Calculated properties

ZnPtHfMg (F-43m), under biaxial strain of +1.5% in the (001) plane, other dimensions fixed; MACE-MPA-0 (machine-learned potential); lowest optical phonon at the zone centre (negative if imaginary) 78.67 cm⁻¹
SrB2PtO6 (R-3); PBEsol; lowest optical phonon at the zone centre (negative if imaginary) 118.7 cm⁻¹; mean electronic relative permittivity 4.483; long-wavelength refractive index (mean over directions) 2.117; birefringence (extraordinary less ordinary index) -0.414
ZrCu2Hg (Fm-3m), on the lattice of ZrCu2Zn; PBEsol+SOC; lowest optical phonon at the zone centre (negative if imaginary) 158.0 cm⁻¹
ZnRh2Si (P4/mmm); PBEsol; lowest optical phonon at the zone centre (negative if imaginary) 94.78 cm⁻¹
AlCuAgSc (F-43m); PBEsol; lowest optical phonon at the zone centre (negative if imaginary) 105.5 cm⁻¹; electron-phonon coupling constant λ 0.343; electrons' mean free path at 300 K 8.205 nm
CrWTiC3 (P3m1), at the lattice parameters of TiWTaC3; r2SCAN; lowest optical phonon at the zone centre (negative if imaginary) 37.10 cm⁻¹
AuF2 (gold(II) fluoride) (Cmce), +2% uniaxial deformation along [001], cell otherwise fixed; r²SCAN+D3(BJ); lowest optical phonon at the zone centre (negative if imaginary) -110.0 cm⁻¹
Cd4S3Te (Cm), -1.5% uniaxial deformation along [100], cell otherwise fixed; r2SCAN; lowest optical phonon at the zone centre (negative if imaginary) 29.03 cm⁻¹
In2O3 (R-3), +1.5% shear strain between [11-20] and [1-100]; PBEsol; lowest optical phonon at the zone centre (negative if imaginary) 107.5 cm⁻¹
PS2 (C2/m); PBEsol+D3(BJ); lowest optical phonon at the zone centre (negative if imaginary) -112.9 cm⁻¹
NiPtCoSi3 (R3m); PET-OMat-S (machine-learned potential); lowest optical phonon at the zone centre (negative if imaginary) 90.78 cm⁻¹
zircon-type lutetium orthophosphate (I41/amd), at 6 GPa; PBEsol; lowest optical phonon at the zone centre (negative if imaginary) 85.65 cm⁻¹; mean electronic relative permittivity 3.435; long-wavelength refractive index (mean over directions) 1.853; birefringence (extraordinary less ordinary index) 0.096; vs expt.: LuPO4 (I41/amd) at ambient pressure: refractive index 1.675 (at 589 nm, in the basal plane)
WTaS2Se2 (P3m1), under biaxial strain of +3% in the (0001) plane, other dimensions fixed; r²SCAN+D3(BJ); lowest optical phonon at the zone centre (negative if imaginary) 18.77 cm⁻¹
Ca2Os2Ge2C (C2/m), +3.6% shear strain between [010] and [001]; HISS; lowest optical phonon at the zone centre (negative if imaginary) 111.9 cm⁻¹
CdMg2N2 (C2/m), at the lattice parameters of Mg2ZnN2; PBEsol; lowest optical phonon at the zone centre (negative if imaginary) 58.92 cm⁻¹
Al5P2AsSb2 (R3m); r2SCAN; lowest optical phonon at the zone centre (negative if imaginary) 45.21 cm⁻¹